Simulation summary

Task: estimate the PBE result for the NbTaN (100) surface in P4/nmm (film 6.3 angstroms in thickness).
Answer: mean nearest-neighbour (NN) spacing 2.116 Å, vertical distance between the film's topmost and bottommost nuclei 4.884 Å and smallest interatomic separation 2.023 Å

Q: What does PBE give for the (001) surface of bcc Fe in Im-3m (4.2 Å film)?
A: The mean nearest-neighbour (NN) spacing is 2.446 Å, the vertical distance between the film's topmost and bottommost nuclei is 2.809 Å and the smallest interatomic separation is 2.446 Å.

Q: What does PBE give for the WC-type molybdenum mononitride (11-20) surface (film 8.6 angstroms in thickness)?
A: The mean nearest-neighbour (NN) spacing is 2.123 Å, the vertical distance between the film's topmost and bottommost nuclei is 7.058 Å and the smallest interatomic separation is 2.081 Å.

Q: What does PBE give for the monoclinic zirconium oxide (001) surface in P2_1/c (film 10.6 angstroms in thickness) (remark: doubtful: the cells may differ in a second way, such as a distortion that only some of them made, so their differences needn't come from the stated change)?
A: The mean nearest-neighbour (NN) spacing is 2.012 Å, the vertical distance between the film's topmost and bottommost nuclei is 10.04 Å and the smallest interatomic separation is 1.974 Å.

Q: What does PBE give for the (10-11) surface of alpha-Ga2O3 in R-3c (4.2 Å film)?
A: The mean nearest-neighbour (NN) spacing is 1.820 Å, the vertical distance between the film's topmost and bottommost nuclei is 4.131 Å and the smallest interatomic separation is 1.772 Å.

Q: What does r2SCAN give for the (001) face of MgTiO3 (magnesium metatitanate) in C2/m (film 19.1 angstroms in thickness)?
A: The mean nearest-neighbour (NN) spacing is 1.902 Å, the vertical distance between the film's topmost and bottommost nuclei is 16.93 Å and the smallest interatomic separation is 1.753 Å.

Task: estimate the PBEsol result for the CdCoAs (100) surface in P4/nmm (film 8.0 angstroms in thickness).
Answer: mean nearest-neighbour (NN) spacing 2.411 Å, vertical distance between the film's topmost and bottommost nuclei 6.474 Å and smallest interatomic separation 2.213 Å

Q: What does PBEsol give for the (110) surface of rutile MgF2 in P42/mnm (6.5 Å film)?
A: The mean nearest-neighbour (NN) spacing is 1.930 Å, the vertical distance between the film's topmost and bottommost nuclei is 6.105 Å and the smallest interatomic separation is 1.891 Å.

Q: What does PBEsol give for the ordered In0.5Ga0.5Bi (001) surface in P-4m2 (film 9.6 angstroms in thickness)?
A: The mean nearest-neighbour (NN) spacing is 2.976 Å, the vertical distance between the film's topmost and bottommost nuclei is 8.314 Å and the smallest interatomic separation is 2.949 Å.

Q: What does PBEsol give for the CuFe (110) surface in P4/mmm (film 3.5 angstroms in thickness)?
A: The mean nearest-neighbour (NN) spacing is 2.390 Å, the vertical distance between the film's topmost and bottommost nuclei is 1.711 Å and the smallest interatomic separation is 2.339 Å.

Q: What does r2SCAN give for the RuAs4 (010) surface in P2_1/c (film 7.6 angstroms in thickness)?
A: The mean nearest-neighbour (NN) spacing is 2.424 Å, the vertical distance between the film's topmost and bottommost nuclei is 7.052 Å and the smallest interatomic separation is 2.349 Å.

Task: estimate the LDA result for the NiRu (100) surface in C2/m (film 8.3 angstroms in thickness).
Answer: mean nearest-neighbour (NN) spacing 2.504 Å, vertical distance between the film's topmost and bottommost nuclei 6.250 Å and smallest interatomic separation 2.497 Å

Q: What does PBEsol give for the (100) surface of WMo3C4 in Imm2 (5.8 Å film)?
A: The mean nearest-neighbour (NN) spacing is 2.079 Å, the vertical distance between the film's topmost and bottommost nuclei is 4.144 Å and the smallest interatomic separation is 2.020 Å.

Q: What does PBE+D3(BJ) give for a nanosheet of NbHfSe4 in P2/m (2 layers thick)?
A: The mean nearest-neighbour (NN) spacing is 2.619 Å, the thickness d from the bottommost to the topmost atom is 9.378 Å and the mean interlayer d-spacing is 6.080 Å.

Q: What does PBE+D3(BJ) give for a nanosheet of Sn2TiZrSe8 in P2/m (1 monolayer)?
A: The mean nearest-neighbour (NN) spacing is 2.646 Å, the thickness d from the bottommost to the topmost atom is 3.329 Å, the cell parameter a is 3.676 Å and the lattice parameter b is 13.23 Å.

Task: estimate the PBE result for the WTaO4 (010) surface in Cmmm (film 7.1 angstroms in thickness).
Answer: mean nearest-neighbour (NN) spacing 1.965 Å, vertical distance between the film's topmost and bottommost nuclei 6.984 Å and smallest interatomic separation 1.873 Å

Q: What does PBEsol give for the (110) surface of FeCo2Ni3 in P4mm (3.5 Å film)?
A: The mean nearest-neighbour (NN) spacing is 2.346 Å, the vertical distance between the film's topmost and bottommost nuclei is 1.878 Å and the smallest interatomic separation is 2.283 Å.

Task: estimate the PBE result for a nanosheet of Sn3H (F substituted for the outermost H atoms).
Answer: mean nearest-neighbour (NN) spacing 2.401 Å, thickness d from the bottommost to the topmost atom 12.34 Å and separation between a replacement atom and the closest atom in the rest of the thin film 1.944 Å

Task: estimate the PBEsol result for the Al4CuRh (100) surface in I422 (film 12.0 angstroms in thickness).
Answer: mean nearest-neighbour (NN) spacing 2.498 Å, vertical distance between the film's topmost and bottommost nuclei 10.43 Å and smallest interatomic separation 2.457 Å

Q: What does PBEsol give for the ferroelectric lithium tantalate (11-20) surface in R3c (film 7.7 angstroms in thickness)?
A: The mean nearest-neighbour (NN) spacing is 1.903 Å, the vertical distance between the film's topmost and bottommost nuclei is 7.623 Å and the smallest interatomic separation is 1.793 Å.

Q: What does PBEsol give for a (111) slab of Ni (nickel) (roughly 10 Å in thickness, outermost Ni sites occupied by Fe)?
A: The mean nearest-neighbour (NN) spacing is 2.451 Å, the thickness d from the bottommost to the topmost atom is 8.084 Å and the separation between a replacement atom and the closest atom in the rest of the thin film is 2.458 Å.

Q: What does r2SCAN give for the (100) face of In (indium) in I4/mmm (film 7.7 angstroms in thickness)?
A: The mean nearest-neighbour (NN) spacing is 3.194 Å, the vertical distance between the film's topmost and bottommost nuclei is 5.543 Å and the smallest interatomic separation is 3.150 Å.

Task: estimate the PBEsol result for the orthorhombic perovskite calcium titanium oxide (001) surface (film 5.3 angstroms in thickness).
Answer: mean nearest-neighbour (NN) spacing 1.931 Å, vertical distance between the film's topmost and bottommost nuclei 4.475 Å and smallest interatomic separation 1.768 Å

Q: What does PBEsol give for the (11-20) surface of CoNiSi4 in R-3m (5.7 Å film)?
A: The mean nearest-neighbour (NN) spacing is 2.291 Å, the vertical distance between the film's topmost and bottommost nuclei is 3.827 Å and the smallest interatomic separation is 2.274 Å.

Q: What does LDA give for a (110) slab of GaN (gallium(III) nitride) (roughly 8 Å in thickness, outermost Ga sites occupied by Al)?
A: The mean nearest-neighbour (NN) spacing is 1.858 Å, the thickness d from the bottommost to the topmost atom is 6.220 Å and the separation between a replacement atom and the closest atom in the rest of the thin film is 1.785 Å.

Task: estimate the PBEsol result for the (010) surface of HfTiO4 in Pc (9.4 Å film).
Answer: mean nearest-neighbour (NN) spacing 1.888 Å, vertical distance between the film's topmost and bottommost nuclei 9.004 Å and smallest interatomic separation 1.809 Å

Q: What does PBEsol give for the (100) surface of Li2GeO3 in Cmc21 (4.8 Å film)?
A: The mean nearest-neighbour (NN) spacing is 1.791 Å, the vertical distance between the film's topmost and bottommost nuclei is 3.110 Å and the smallest interatomic separation is 1.721 Å.

Task: estimate the PBEsol result for the Hg2P3Cl (001) surface in C2/c (film 15.0 angstroms in thickness).
Answer: mean nearest-neighbour (NN) spacing 2.382 Å, vertical distance between the film's topmost and bottommost nuclei 14.68 Å and smallest interatomic separation 2.116 Å

Task: estimate the PBEsol result for the PtZrGe2 (100) surface in Pmn2_1 (film 6.1 angstroms in thickness).
Answer: mean nearest-neighbour (NN) spacing 2.629 Å, vertical distance between the film's topmost and bottommost nuclei 4.491 Å and smallest interatomic separation 2.529 Å

Task: estimate the r²SCAN+D3(BJ) result for a nanosheet of TaZrS2Se2 in Pm (3 layers thick).
Answer: mean nearest-neighbour (NN) spacing 2.529 Å, thickness d from the bottommost to the topmost atom 15.24 Å and mean interlayer d-spacing 6.056 Å

Q: What does PBEsol give for the (0001) surface of corundum V2O3 in R-3c (4.7 Å film)?
A: The mean nearest-neighbour (NN) spacing is 1.816 Å, the vertical distance between the film's topmost and bottommost nuclei is 3.640 Å and the smallest interatomic separation is 1.782 Å.

Task: estimate the LDA result for the ZnCdMg2O4 (11-20) surface in P3m1 (film 4.9 angstroms in thickness).
Answer: mean nearest-neighbour (NN) spacing 1.915 Å, vertical distance between the film's topmost and bottommost nuclei 3.656 Å and smallest interatomic separation 1.835 Å